DFT results

Cd on In's site in bixbyite In2O3 (space group Ia-3) (charge 0, spin 1/2, on the In site with 6 O at a mean 2.19 Å, about C2 symmetry, nucleus: In with 6 O at 2.13 to 2.24 Å, 2.24 Å from the atom with the most spin, mean of 2 alike) was studied in r2SCAN on HSE06 geometries (remark: the isotropic part lacks core polarization), where its ¹¹⁵In isotropic hyperfine constant equals -66.9 MHz and its anisotropic ¹¹⁵In hyperfine interaction constant b (A∥ = a + 2b) equals 0.36 MHz.